Relaxed structures from a DFT study of an adlayer of CO on Al-terminated Ni2Al3(10-11)

They can include metastable forms and reference structures, such as a clean host or a free molecule. Learned potentials proposed many of the starting structures, and made any amorphous part.

A slab (Al60C12Ni30O12), relaxed in rev-vdW-DF2 with the first 50 atoms held:
114
Lattice="11.7163 0 0 -5.5533 10.3166 0 0 0 27.5" pbc="T T F"
Al 5.361 1.13 6
Al 1.908 3.193 6
Al -1.546 5.256 6
Al 6.716 7.32 6
Al 3.262 9.383 6
Al 2.685 0.572 6.108
Al 8.154 1.882 6.054
Al -0.769 2.635 6.108
Al 4.7 3.946 6.054
Al 7.493 4.698 6.108
Al 1.246 6.009 6.054
Al 4.039 6.762 6.108
Al -2.208 8.072 6.054
Al 0.585 8.825 6.108
Al 6.055 10.136 6.054
Ni 9.837 0.777 7.418
Ni 6.383 2.841 7.418
Ni 2.929 4.904 7.418
Ni -0.524 6.967 7.418
Ni -3.978 9.031 7.418
Ni 7.162 0.221 7.528
Ni 3.708 2.284 7.528
Ni 0.254 4.348 7.528
Ni -3.2 6.411 7.528
Ni 5.063 8.474 7.528
Al 2.598 0.427 8.839
Al -0.856 2.49 8.839
Al 7.407 4.553 8.839
Al 3.953 6.617 8.839
Al 0.499 8.68 8.839
Al 5.391 1.179 8.892
Al 8.184 1.932 8.946
Al 1.937 3.243 8.892
Al 4.73 3.995 8.946
Al -1.517 5.306 8.892
Al 1.276 6.059 8.946
Al 6.746 7.369 8.892
Al -2.178 8.122 8.946
Al 3.292 9.433 8.892
Al 6.085 10.185 8.946
Ni 7.074 0.074 10.257
Ni 3.62 2.138 10.257
Ni 0.166 4.201 10.257
Ni -3.287 6.264 10.257
Ni 4.975 8.328 10.257
Ni 0.945 1.582 10.366
Ni 9.207 3.645 10.366
Ni 5.753 5.708 10.366
Ni 2.299 7.771 10.366
Ni -1.155 9.835 10.366
Al 8.097 1.791 11.642
Al 4.643 3.86 11.646
Al 2.614 0.433 11.688
Al 5.416 1.24 11.715
Al -0.837 2.526 11.711
Al 7.41 4.572 11.676
Al 1.191 5.917 11.685
Al 3.966 6.64 11.703
Al 6.787 7.434 11.725
Al -2.251 7.976 11.656
Al 0.513 8.708 11.694
Al 3.329 9.495 11.725
Al 5.999 10.041 11.661
Al 1.965 3.297 11.75
Al -1.475 5.348 11.754
Ni 0.865 1.382 13.128
Ni 9.086 3.477 13.12
Ni 6.419 2.941 13.194
Ni 2.997 4.99 13.215
Ni 5.66 5.555 13.197
Ni -0.463 7.077 13.233
Ni 2.215 7.62 13.205
Ni -1.258 9.67 13.16
Ni 9.886 0.855 13.26
Ni -3.922 9.091 13.256
Al 5.356 1.149 14.371
Al 1.871 3.201 14.434
Al 2.693 0.581 14.487
Al 8.016 1.718 14.486
Al -0.792 2.618 14.493
Al 4.583 3.765 14.511
Al 7.516 4.676 14.468
Al -1.453 5.183 14.46
Al 6.713 7.334 14.451
Al -2.282 7.862 14.516
Al 0.569 8.858 14.497
Al 3.316 9.367 14.453
Al 1.198 5.938 14.625
Al 4.019 6.688 14.557
Al 6.011 10.036 14.559
C 0.372 4.218 15.186
O -0.888 3.937 15.884
C 6.568 7.574 16.417
C 3.401 9.21 16.429
C 0.423 9.381 16.402
C -0.066 0.354 16.459
C 2.912 0.613 16.463
C 7.903 1.784 16.48
C 4.761 3.433 16.465
C 7.656 4.741 16.452
C 3.974 6.271 16.508
C -2.123 7.754 16.504
C 1.116 6.445 16.61
O 0.39 9.659 17.527
O -0.144 0.579 17.587
O 3.086 0.717 17.599
O 7.773 1.704 17.621
O 4.797 3.177 17.59
O 7.805 4.858 17.589
O -2.091 7.566 17.64
O 6.544 7.73 17.563
O 3.47 9.179 17.583
O 4.018 6.187 17.66
O 0.931 6.445 17.744

A slab (Al60C12Ni30O12), relaxed in rev-vdW-DF2 with the first 50 atoms held:
114
Lattice="11.7163 0 0 -5.5533 10.3166 0 0 0 27.5" pbc="T T F"
Al 5.361 1.13 6
Al 1.908 3.193 6
Al -1.546 5.256 6
Al 6.716 7.32 6
Al 3.262 9.383 6
Al 2.685 0.572 6.108
Al 8.154 1.882 6.054
Al -0.769 2.635 6.108
Al 4.7 3.946 6.054
Al 7.493 4.698 6.108
Al 1.246 6.009 6.054
Al 4.039 6.762 6.108
Al -2.208 8.072 6.054
Al 0.585 8.825 6.108
Al 6.055 10.136 6.054
Ni 9.837 0.777 7.418
Ni 6.383 2.841 7.418
Ni 2.929 4.904 7.418
Ni -0.524 6.967 7.418
Ni -3.978 9.031 7.418
Ni 7.162 0.221 7.528
Ni 3.708 2.284 7.528
Ni 0.254 4.348 7.528
Ni -3.2 6.411 7.528
Ni 5.063 8.474 7.528
Al 2.598 0.427 8.839
Al -0.856 2.49 8.839
Al 7.407 4.553 8.839
Al 3.953 6.617 8.839
Al 0.499 8.68 8.839
Al 5.391 1.179 8.892
Al 8.184 1.932 8.946
Al 1.937 3.243 8.892
Al 4.73 3.995 8.946
Al -1.517 5.306 8.892
Al 1.276 6.059 8.946
Al 6.746 7.369 8.892
Al -2.178 8.122 8.946
Al 3.292 9.433 8.892
Al 6.085 10.185 8.946
Ni 7.074 0.074 10.257
Ni 3.62 2.138 10.257
Ni 0.166 4.201 10.257
Ni -3.287 6.264 10.257
Ni 4.975 8.328 10.257
Ni 0.945 1.582 10.366
Ni 9.207 3.645 10.366
Ni 5.753 5.708 10.366
Ni 2.299 7.771 10.366
Ni -1.155 9.835 10.366
Al 8.097 1.79 11.642
Al 4.643 3.86 11.645
Al 2.615 0.432 11.689
Al 5.415 1.239 11.715
Al -0.837 2.525 11.711
Al 7.41 4.571 11.677
Al 1.192 5.917 11.684
Al 3.966 6.64 11.703
Al 6.787 7.434 11.725
Al -2.251 7.975 11.656
Al 0.512 8.707 11.694
Al 3.329 9.495 11.725
Al 5.999 10.041 11.661
Al 1.965 3.296 11.75
Al -1.475 5.347 11.754
Ni 0.865 1.381 13.128
Ni 9.085 3.475 13.121
Ni 6.419 2.939 13.194
Ni 2.997 4.989 13.216
Ni 5.66 5.554 13.196
Ni -0.463 7.076 13.232
Ni 2.216 7.62 13.206
Ni -1.259 9.668 13.161
Ni 9.885 0.854 13.261
Ni -3.921 9.091 13.256
Al 5.356 1.147 14.371
Al 1.87 3.2 14.434
Al 2.693 0.581 14.488
Al 8.016 1.717 14.487
Al -0.793 2.616 14.494
Al 4.583 3.765 14.511
Al 7.516 4.676 14.469
Al -1.454 5.182 14.46
Al 6.712 7.334 14.45
Al -2.282 7.862 14.516
Al 0.57 8.858 14.496
Al 3.317 9.365 14.454
Al 1.197 5.935 14.621
Al 4.019 6.686 14.557
Al 6.012 10.035 14.559
C 0.37 4.215 15.184
O -0.89 3.937 15.884
C 6.579 7.58 16.416
C 3.403 9.212 16.43
C 0.42 9.341 16.412
C -0.067 0.36 16.457
C 2.91 0.582 16.466
C 7.868 1.769 16.479
C 4.73 3.424 16.465
C 7.629 4.728 16.455
C 3.989 6.274 16.509
C -2.119 7.716 16.5
C 1.13 6.408 16.615
O 0.386 9.613 17.538
O -0.147 0.591 17.584
O 3.085 0.673 17.603
O 7.718 1.686 17.618
O 4.75 3.167 17.59
O 7.765 4.841 17.595
O -2.08 7.505 17.633
O 6.559 7.74 17.562
O 3.474 9.181 17.584
O 4.041 6.193 17.661
O 0.947 6.389 17.748

A slab (Al60C12Ni30O12), relaxed in rev-vdW-DF2 with the first 50 atoms held:
114
Lattice="11.7163 0 0 -5.5533 10.3166 0 0 0 27.5" pbc="T T F"
Al 5.361 1.13 6
Al 1.908 3.193 6
Al -1.546 5.256 6
Al 6.716 7.32 6
Al 3.262 9.383 6
Al 2.685 0.572 6.108
Al 8.154 1.882 6.054
Al -0.769 2.635 6.108
Al 4.7 3.946 6.054
Al 7.493 4.698 6.108
Al 1.246 6.009 6.054
Al 4.039 6.762 6.108
Al -2.208 8.072 6.054
Al 0.585 8.825 6.108
Al 6.055 10.136 6.054
Ni 9.837 0.777 7.418
Ni 6.383 2.841 7.418
Ni 2.929 4.904 7.418
Ni -0.524 6.967 7.418
Ni -3.978 9.031 7.418
Ni 7.162 0.221 7.528
Ni 3.708 2.284 7.528
Ni 0.254 4.348 7.528
Ni -3.2 6.411 7.528
Ni 5.063 8.474 7.528
Al 2.598 0.427 8.839
Al -0.856 2.49 8.839
Al 7.407 4.553 8.839
Al 3.953 6.617 8.839
Al 0.499 8.68 8.839
Al 5.391 1.179 8.892
Al 8.184 1.932 8.946
Al 1.937 3.243 8.892
Al 4.73 3.995 8.946
Al -1.517 5.306 8.892
Al 1.276 6.059 8.946
Al 6.746 7.369 8.892
Al -2.178 8.122 8.946
Al 3.292 9.433 8.892
Al 6.085 10.185 8.946
Ni 7.074 0.074 10.257
Ni 3.62 2.138 10.257
Ni 0.166 4.201 10.257
Ni -3.287 6.264 10.257
Ni 4.975 8.328 10.257
Ni 0.945 1.582 10.366
Ni 9.207 3.645 10.366
Ni 5.753 5.708 10.366
Ni 2.299 7.771 10.366
Ni -1.155 9.835 10.366
Al 1.195 5.911 11.64
Al 2.615 0.462 11.699
Al 8.09 1.792 11.662
Al -0.85 2.515 11.688
Al 1.979 3.292 11.748
Al 4.643 3.849 11.69
Al 7.425 4.568 11.706
Al -1.481 5.367 11.722
Al 3.979 6.654 11.703
Al -2.273 7.98 11.657
Al 0.495 8.681 11.657
Al 3.322 9.486 11.74
Al 5.989 10.03 11.688
Al 5.408 1.229 11.761
Al 6.778 7.417 11.774
Ni 0.806 1.419 13.131
Ni 2.163 7.615 13.085
Ni -1.232 9.67 13.101
Ni 9.857 0.91 13.221
Ni 6.462 2.903 13.234
Ni 9.111 3.492 13.209
Ni 2.991 5.027 13.219
Ni 5.692 5.514 13.166
Ni -0.493 7.038 13.216
Ni -3.907 9.127 13.255
Al 1.934 3.186 14.431
Al 0.592 8.833 14.423
Al 3.318 9.337 14.424
Al 2.708 0.582 14.47
Al 5.267 1.182 14.47
Al 8.017 1.658 14.529
Al -0.759 2.644 14.492
Al -1.588 5.31 14.451
Al 1.153 5.857 14.484
Al 3.978 6.794 14.481
Al 6.677 7.343 14.509
Al -2.254 7.992 14.54
Al 4.654 3.913 14.639
Al 7.457 4.637 14.557
Al 6.005 10.104 14.61
C 5.075 8.418 15.056
C 3.556 2.353 15.164
O 3.919 1.119 15.882
O 3.888 8.13 15.89
C -1.691 5.465 16.428
C 0.825 8.916 16.395
C 8.244 1.406 16.492
C -0.583 2.731 16.47
C 7.35 4.19 16.499
C 4.552 4.726 16.517
C 1.334 5.907 16.477
C 7.09 7.088 16.477
C -2.037 8.508 16.47
C 0.41 0.02 16.566
O 1.015 9.053 17.524
O 8.337 1.14 17.61
O -0.436 2.87 17.607
O 4.401 5.005 17.623
O -1.722 5.589 17.577
O 1.389 5.792 17.621
O 7.151 7.076 17.629
O -2.061 8.665 17.609
O 7.373 4.096 17.652
O -4.931 10.24 17.691

A slab (Al60C15Ni30O15), relaxed in rev-vdW-DF2 with the first 50 atoms held:
120
Lattice="11.7163 0 0 -5.5533 10.3166 0 0 0 27.5" pbc="T T F"
Al 5.361 1.13 6
Al 1.908 3.193 6
Al -1.546 5.256 6
Al 6.716 7.32 6
Al 3.262 9.383 6
Al 2.685 0.572 6.108
Al 8.154 1.882 6.054
Al -0.769 2.635 6.108
Al 4.7 3.946 6.054
Al 7.493 4.698 6.108
Al 1.246 6.009 6.054
Al 4.039 6.762 6.108
Al -2.208 8.072 6.054
Al 0.585 8.825 6.108
Al 6.055 10.136 6.054
Ni 9.837 0.777 7.418
Ni 6.383 2.841 7.418
Ni 2.929 4.904 7.418
Ni -0.524 6.967 7.418
Ni -3.978 9.031 7.418
Ni 7.162 0.221 7.528
Ni 3.708 2.284 7.528
Ni 0.254 4.348 7.528
Ni -3.2 6.411 7.528
Ni 5.063 8.474 7.528
Al 2.598 0.427 8.839
Al -0.856 2.49 8.839
Al 7.407 4.553 8.839
Al 3.953 6.617 8.839
Al 0.499 8.68 8.839
Al 5.391 1.179 8.892
Al 8.184 1.932 8.946
Al 1.937 3.243 8.892
Al 4.73 3.995 8.946
Al -1.517 5.306 8.892
Al 1.276 6.059 8.946
Al 6.746 7.369 8.892
Al -2.178 8.122 8.946
Al 3.292 9.433 8.892
Al 6.085 10.185 8.946
Ni 7.074 0.074 10.257
Ni 3.62 2.138 10.257
Ni 0.166 4.201 10.257
Ni -3.287 6.264 10.257
Ni 4.975 8.328 10.257
Ni 0.945 1.582 10.366
Ni 9.207 3.645 10.366
Ni 5.753 5.708 10.366
Ni 2.299 7.771 10.366
Ni -1.155 9.835 10.366
Al 8.103 1.795 11.649
Al 4.649 3.859 11.649
Al 1.195 5.922 11.65
Al -2.259 7.985 11.65
Al 6.004 10.049 11.65
Al 2.606 0.44 11.688
Al 5.432 1.247 11.705
Al -0.847 2.504 11.688
Al 1.978 3.311 11.705
Al 7.415 4.567 11.688
Al -1.476 5.374 11.705
Al 3.961 6.63 11.688
Al 6.786 7.437 11.705
Al 0.507 8.693 11.688
Al 3.332 9.5 11.705
Ni 9.882 0.849 13.222
Ni 0.856 1.433 13.168
Ni 6.427 2.913 13.221
Ni 9.119 3.496 13.169
Ni 2.973 4.976 13.222
Ni 5.665 5.559 13.168
Ni -0.481 7.04 13.222
Ni 2.212 7.623 13.168
Ni -3.934 9.103 13.222
Ni -1.243 9.687 13.168
Al 5.367 1.138 14.422
Al 1.912 3.202 14.423
Al -1.541 5.265 14.423
Al 6.723 7.328 14.423
Al 3.268 9.392 14.422
Al 2.662 0.533 14.516
Al 8.079 1.755 14.524
Al -0.793 2.594 14.517
Al 4.625 3.819 14.524
Al 7.47 4.657 14.517
Al 1.172 5.884 14.526
Al 4.017 6.722 14.516
Al -2.281 7.947 14.526
Al 0.563 8.786 14.516
Al 5.98 10.008 14.525
C 5.35 1.11 16.401
C 1.888 3.176 16.403
C -1.559 5.237 16.402
C 6.713 7.294 16.402
C 3.26 9.358 16.401
C 2.593 0.419 16.491
C 8.153 1.872 16.504
C -0.868 2.476 16.492
C 4.695 3.941 16.504
C 7.399 4.532 16.493
C 1.246 6.013 16.505
C 3.952 6.601 16.491
C -2.201 8.075 16.505
C 0.499 8.673 16.491
C 6.061 10.131 16.504
O 2.625 0.473 17.645
O 5.366 1.138 17.554
O -0.838 2.527 17.646
O 1.903 3.205 17.555
O 7.43 4.582 17.646
O -1.542 5.266 17.555
O 3.985 6.652 17.645
O 6.732 7.321 17.555
O 0.533 8.727 17.645
O 3.279 9.385 17.554
O 8.108 1.795 17.654
O 4.649 3.866 17.654
O 1.203 5.941 17.655
O -2.243 8.003 17.655
O 6.02 10.056 17.654

A slab (Al60C15Ni30O15), relaxed in rev-vdW-DF2 with the first 50 atoms held:
120
Lattice="11.7163 0 0 -5.5533 10.3166 0 0 0 27.5" pbc="T T F"
Al 5.361 1.13 6
Al 1.908 3.193 6
Al -1.546 5.256 6
Al 6.716 7.32 6
Al 3.262 9.383 6
Al 2.685 0.572 6.108
Al 8.154 1.882 6.054
Al -0.769 2.635 6.108
Al 4.7 3.946 6.054
Al 7.493 4.698 6.108
Al 1.246 6.009 6.054
Al 4.039 6.762 6.108
Al -2.208 8.072 6.054
Al 0.585 8.825 6.108
Al 6.055 10.136 6.054
Ni 9.837 0.777 7.418
Ni 6.383 2.841 7.418
Ni 2.929 4.904 7.418
Ni -0.524 6.967 7.418
Ni -3.978 9.031 7.418
Ni 7.162 0.221 7.528
Ni 3.708 2.284 7.528
Ni 0.254 4.348 7.528
Ni -3.2 6.411 7.528
Ni 5.063 8.474 7.528
Al 2.598 0.427 8.839
Al -0.856 2.49 8.839
Al 7.407 4.553 8.839
Al 3.953 6.617 8.839
Al 0.499 8.68 8.839
Al 5.391 1.179 8.892
Al 8.184 1.932 8.946
Al 1.937 3.243 8.892
Al 4.73 3.995 8.946
Al -1.517 5.306 8.892
Al 1.276 6.059 8.946
Al 6.746 7.369 8.892
Al -2.178 8.122 8.946
Al 3.292 9.433 8.892
Al 6.085 10.185 8.946
Ni 7.074 0.074 10.257
Ni 3.62 2.138 10.257
Ni 0.166 4.201 10.257
Ni -3.287 6.264 10.257
Ni 4.975 8.328 10.257
Ni 0.945 1.582 10.366
Ni 9.207 3.645 10.366
Ni 5.753 5.708 10.366
Ni 2.299 7.771 10.366
Ni -1.155 9.835 10.366
Al 8.102 1.796 11.649
Al 4.649 3.859 11.65
Al 1.195 5.922 11.65
Al -2.259 7.985 11.649
Al 6.003 10.049 11.649
Al 2.606 0.44 11.688
Al 5.431 1.247 11.706
Al -0.847 2.503 11.688
Al 1.978 3.31 11.706
Al 7.415 4.567 11.688
Al -1.475 5.373 11.705
Al 3.961 6.63 11.688
Al 6.787 7.437 11.705
Al 0.507 8.693 11.688
Al 3.332 9.5 11.705
Ni 9.88 0.849 13.221
Ni 0.856 1.432 13.169
Ni 6.426 2.913 13.223
Ni 9.119 3.495 13.168
Ni 2.974 4.976 13.223
Ni 5.665 5.559 13.167
Ni -0.48 7.039 13.222
Ni 2.211 7.623 13.168
Ni -3.934 9.102 13.221
Ni -1.244 9.686 13.169
Al 5.367 1.137 14.423
Al 1.912 3.201 14.424
Al -1.542 5.265 14.422
Al 6.721 7.328 14.421
Al 3.268 9.391 14.421
Al 2.66 0.53 14.518
Al 8.079 1.756 14.525
Al -0.792 2.593 14.517
Al 4.626 3.82 14.527
Al 7.471 4.658 14.515
Al 1.172 5.883 14.526
Al 4.016 6.722 14.515
Al -2.283 7.945 14.524
Al 0.561 8.785 14.517
Al 5.979 10.008 14.523
C 5.327 1.122 16.403
C 1.911 3.165 16.404
C -1.524 5.216 16.401
C 6.717 7.29 16.399
C 3.227 9.374 16.4
C 2.573 0.391 16.493
C 8.142 1.887 16.505
C -0.854 2.454 16.492
C 4.715 3.97 16.506
C 7.426 4.545 16.491
C 1.27 6.013 16.505
C 3.958 6.63 16.491
C -2.203 8.047 16.504
C 0.478 8.675 16.492
C 6.036 10.109 16.503
O 2.599 0.435 17.647
O 5.335 1.155 17.556
O -0.822 2.499 17.646
O 1.933 3.191 17.556
O 7.464 4.6 17.644
O -1.496 5.238 17.554
O 3.994 6.69 17.644
O 6.738 7.315 17.552
O 0.506 8.729 17.645
O 3.235 9.406 17.553
O 8.095 1.815 17.654
O 4.675 3.905 17.656
O 1.234 5.941 17.655
O -2.245 7.965 17.653
O 5.986 10.027 17.652

A slab (Al60C15Ni30O15), relaxed in rev-vdW-DF2 with the first 50 atoms held:
120
Lattice="11.7163 0 0 -5.5533 10.3166 0 0 0 27.5" pbc="T T F"
Al 5.361 1.13 6
Al 1.908 3.193 6
Al -1.546 5.256 6
Al 6.716 7.32 6
Al 3.262 9.383 6
Al 2.685 0.572 6.108
Al 8.154 1.882 6.054
Al -0.769 2.635 6.108
Al 4.7 3.946 6.054
Al 7.493 4.698 6.108
Al 1.246 6.009 6.054
Al 4.039 6.762 6.108
Al -2.208 8.072 6.054
Al 0.585 8.825 6.108
Al 6.055 10.136 6.054
Ni 9.837 0.777 7.418
Ni 6.383 2.841 7.418
Ni 2.929 4.904 7.418
Ni -0.524 6.967 7.418
Ni -3.978 9.031 7.418
Ni 7.162 0.221 7.528
Ni 3.708 2.284 7.528
Ni 0.254 4.348 7.528
Ni -3.2 6.411 7.528
Ni 5.063 8.474 7.528
Al 2.598 0.427 8.839
Al -0.856 2.49 8.839
Al 7.407 4.553 8.839
Al 3.953 6.617 8.839
Al 0.499 8.68 8.839
Al 5.391 1.179 8.892
Al 8.184 1.932 8.946
Al 1.937 3.243 8.892
Al 4.73 3.995 8.946
Al -1.517 5.306 8.892
Al 1.276 6.059 8.946
Al 6.746 7.369 8.892
Al -2.178 8.122 8.946
Al 3.292 9.433 8.892
Al 6.085 10.185 8.946
Ni 7.074 0.074 10.257
Ni 3.62 2.138 10.257
Ni 0.166 4.201 10.257
Ni -3.287 6.264 10.257
Ni 4.975 8.328 10.257
Ni 0.945 1.582 10.366
Ni 9.207 3.645 10.366
Ni 5.753 5.708 10.366
Ni 2.299 7.771 10.366
Ni -1.155 9.835 10.366
Al 8.101 1.793 11.641
Al -2.262 7.979 11.641
Al 2.613 0.46 11.716
Al 5.422 1.243 11.722
Al -0.843 2.505 11.699
Al 4.643 3.855 11.663
Al 7.421 4.572 11.677
Al -1.468 5.365 11.708
Al 1.201 5.908 11.659
Al 3.963 6.633 11.69
Al 6.782 7.438 11.709
Al 0.509 8.692 11.679
Al 3.328 9.498 11.706
Al 6.003 10.048 11.651
Al 1.966 3.281 11.799
Ni -1.245 9.642 13.119
Ni 9.86 0.847 13.215
Ni 0.828 1.426 13.192
Ni 6.473 2.938 13.176
Ni 9.14 3.487 13.161
Ni 2.963 4.998 13.242
Ni 5.67 5.563 13.172
Ni -0.461 7.018 13.209
Ni 2.209 7.631 13.161
Ni -3.934 9.104 13.233
Al 5.401 1.122 14.426
Al -1.49 5.234 14.425
Al 6.728 7.325 14.425
Al 3.249 9.4 14.419
Al 2.668 0.499 14.534
Al 8.054 1.768 14.505
Al -0.788 2.566 14.549
Al 4.663 3.845 14.527
Al 7.508 4.659 14.487
Al 4.018 6.741 14.507
Al -2.265 7.913 14.489
Al 0.532 8.79 14.482
Al 5.955 9.992 14.505
Al 2.009 3.138 14.575
Al 1.195 5.889 14.563
C 3.746 2.136 15.113
O 4.583 1.494 16.078
C 7.651 1.767 16.448
C -1.273 5.071 16.381
C 6.798 7.236 16.4
C 0.325 9.206 16.408
C 3.163 9.404 16.399
C -1.155 2.244 16.482
C 1.553 3.433 16.516
C 7.62 4.505 16.465
C 1.281 6.427 16.489
C 4.009 6.701 16.487
C -2.083 7.883 16.473
C 5.988 10.009 16.489
C 2.683 0.298 16.627
C 4.814 4.04 16.585
O -1.178 5.041 17.533
O 0.288 9.487 17.526
O 7.361 1.666 17.559
O 10.454 2.235 17.633
O 7.723 4.55 17.614
O 1.209 6.518 17.638
O 4.063 6.786 17.639
O 6.85 7.235 17.553
O -2.071 7.738 17.617
O 3.158 9.441 17.552
O 5.949 9.894 17.635
O 1.468 3.524 17.662
O 4.743 3.984 17.725
O 2.572 0.319 17.764

A slab (Al60C16Ni30O16), relaxed in rev-vdW-DF2 with the first 50 atoms held:
122
Lattice="11.7163 0 0 -5.5533 10.3166 0 0 0 27.5" pbc="T T F"
Al 5.361 1.13 6
Al 1.908 3.193 6
Al -1.546 5.256 6
Al 6.716 7.32 6
Al 3.262 9.383 6
Al 2.685 0.572 6.108
Al 8.154 1.882 6.054
Al -0.769 2.635 6.108
Al 4.7 3.946 6.054
Al 7.493 4.698 6.108
Al 1.246 6.009 6.054
Al 4.039 6.762 6.108
Al -2.208 8.072 6.054
Al 0.585 8.825 6.108
Al 6.055 10.136 6.054
Ni 9.837 0.777 7.418
Ni 6.383 2.841 7.418
Ni 2.929 4.904 7.418
Ni -0.524 6.967 7.418
Ni -3.978 9.031 7.418
Ni 7.162 0.221 7.528
Ni 3.708 2.284 7.528
Ni 0.254 4.348 7.528
Ni -3.2 6.411 7.528
Ni 5.063 8.474 7.528
Al 2.598 0.427 8.839
Al -0.856 2.49 8.839
Al 7.407 4.553 8.839
Al 3.953 6.617 8.839
Al 0.499 8.68 8.839
Al 5.391 1.179 8.892
Al 8.184 1.932 8.946
Al 1.937 3.243 8.892
Al 4.73 3.995 8.946
Al -1.517 5.306 8.892
Al 1.276 6.059 8.946
Al 6.746 7.369 8.892
Al -2.178 8.122 8.946
Al 3.292 9.433 8.892
Al 6.085 10.185 8.946
Ni 7.074 0.074 10.257
Ni 3.62 2.138 10.257
Ni 0.166 4.201 10.257
Ni -3.287 6.264 10.257
Ni 4.975 8.328 10.257
Ni 0.945 1.582 10.366
Ni 9.207 3.645 10.366
Ni 5.753 5.708 10.366
Ni 2.299 7.771 10.366
Ni -1.155 9.835 10.366
Al 8.109 1.781 11.631
Al 2.615 0.46 11.744
Al 5.423 1.247 11.715
Al -0.858 2.5 11.695
Al 4.636 3.86 11.672
Al 7.422 4.578 11.666
Al -1.455 5.378 11.687
Al 1.211 5.904 11.665
Al 3.967 6.631 11.694
Al 6.796 7.433 11.722
Al -2.272 7.994 11.653
Al 0.5 8.694 11.673
Al 3.32 9.491 11.719
Al 5.991 10.015 11.693
Al 1.965 3.28 11.858
Ni 0.822 1.426 12.992
Ni 6.488 2.939 13.147
Ni 9.131 3.489 13.129
Ni 2.208 7.633 13.143
Ni -1.253 9.675 13.142
Ni 5.689 5.567 13.159
Ni -0.466 7.042 13.19
Ni 9.853 0.805 13.263
Ni 2.981 5.019 13.293
Ni -3.926 9.106 13.279
Al 5.39 1.145 14.428
Al -1.549 5.301 14.39
Al 6.728 7.336 14.438
Al 3.264 9.37 14.441
Al 8.011 1.72 14.456
Al 4.765 3.83 14.534
Al 7.523 4.655 14.48
Al 4.047 6.76 14.52
Al -2.256 7.951 14.512
Al 0.545 8.827 14.467
Al -1.007 2.612 14.611
Al 1.184 5.97 14.563
Al 2.596 0.588 14.708
Al 6.027 10.046 14.712
C 0.869 2.132 14.823
Al 2.247 3.472 15.014
C 3.809 2.139 15.238
O 0.989 0.94 15.687
O 4.775 1.605 16.143
C -0.983 4.918 16.234
C 7.629 1.704 16.41
C 7.949 4.443 16.408
C 6.855 7.012 16.386
C 0.267 9.165 16.396
C 3.011 9.323 16.404
C 1.335 6.521 16.487
C 4.031 6.66 16.498
C -2.063 7.616 16.469
C 10.365 2.143 16.597
C 5.161 4.016 16.587
C 5.725 9.472 16.679
C 3.072 0.085 16.863
C 2.156 3.635 17.077
O -0.813 4.831 17.385
O 7.332 1.617 17.52
O 8.144 4.458 17.547
O 6.913 6.907 17.538
O 0.213 9.399 17.524
O 1.25 6.621 17.636
O -2.008 7.38 17.597
O 2.934 9.322 17.558
O 10.428 2.005 17.732
O 5.247 4.085 17.726
O 4.099 6.72 17.651
O 5.676 9.345 17.817
O 2.917 0.121 17.991
O 2.073 3.438 18.198
